DFT results

Q: What does r2SCAN on r2SCAN+rVV10 geometries give for a C atom (in C5H9O2; bonded to 4 C) of reacted tBuCOOH (split into C5H9O2 (on Zr) and H (on O)) on hydroxylated (-111) surface of monoclinic ZrO₂ with 4.5 bridging OH groups per nm² (coverage 0.75 per nm²) (remark: other products may be lower)?
A: The Bader effective charge of carbon in the ground state is 0.10 e, the Bader charge of C with the core hole (hole charge included) is -1.01 e and the ΔN_Bader of the adsorbate (core-hole state minus ground state, overestimates charge transfer) is 0.12.